First-principles data

Task: estimate the r2SCAN result for the (110) surface of Sc5IrIn4 [P4/mmm] (4.5 Å film).
Answer: E_vac − E_F 3.8 eV

Task: estimate the LDA result for the (010) surface of U2SbAsSe2 [P21/m] (4.0 Å film).
Answer: E_vac − E_F 4.6 eV

Q: What does r²SCAN+SOC give for the (110) surface of LaRhGe [C2/m] (8.2 Å film)?
A: The E_vac − E_F is 4.0 eV.

Q: What does r2SCAN give for a (10-10)-oriented rhombohedral SrNiSi2 surface [R-3m, #166] (t_film = 5.6 Å)?
A: The E_vac − E_F is 3.4 eV.

Task: estimate the PBEsol result for the (001) surface of NpN [Fm-3m] (14.4 Å film).
Answer: E_vac − E_F 2.5 eV

Task: estimate the r²SCAN+SOC result for a (110)-oriented CsCl-type UAs surface (t_film = 7.3 Å).
Answer: E_vac − E_F 3.7 eV

Task: estimate the HSE06 result for a (111) slab of Cu2P (~12 Å thick, outermost Cu replaced by Au) (remark: doubtful).
Answer: E_vac − E_F 4.5 eV

Q: What does r²SCAN+rVV10 give for the (110) surface of NbPd2 [I4/mmm] (9.4 Å film)?
A: The E_vac − E_F is 4.8 eV.

Task: estimate the r2SCAN result for a (110)-oriented tetragonal ZnIn8 surface [I4/mmm, #139] (t_film = 14.0 Å).
Answer: E_vac − E_F 4.1 eV

Task: estimate the r²SCAN+SOC result for the (010) surface of Ca6PdAu5 [Cmmm] (22.6 Å film).
Answer: E_vac − E_F 2.9 eV

Q: What does r2SCAN give for a (100) slab of FeIr2Pt (~8 Å thick, outermost Fe replaced by Ru) (remark: doubtful)?
A: The E_vac − E_F is 5.3 eV.

Q: What does PBEsol give for a (11-20)-oriented rhombohedral ScVO3 surface [R-3, #148] (t_film = 7.7 Å)?
A: The E_vac − E_F is 3.7 eV.